With r2SCAN with HSE06's shift, we obtain for amorphous 31.6Ta<sub>2</sub>O<sub>5</sub>·38.2HfO<sub>2</sub>·30.3MgO (remark: a learned potential made the glass) a computed E<sub>Tauc</sub> of 4.82 eV and a n(633 nm) of 2.058.